First-principles data

## orthorhombic ditantalum pentoxide (Ta$_2$O$_5$) (space group No. 55)
DFT-LDA results
E$_f$: -3.0 eV atom⁻¹
measured: Ta2O5 (phase not stated): formation enthalpy -2100 kJ/mol (298 K)

## orthorhombic Sn$_2$Cu$_3$Ag$_3$ (space group No. 25)
r2SCAN meta-GGA results
E$_f$: 0.1 eV atom⁻¹

## trigonal Sn$_2$TaS$_5$Se (space group No. 156)
optB88-vdW results
remark: doubtful: it includes the strain energy of another functional's geometry
E$_f$: -0.6 eV atom⁻¹

## trigonal AlBNAs (space group No. 156)
rev-vdW-DF2 results
E$_f$: -0.3 eV atom⁻¹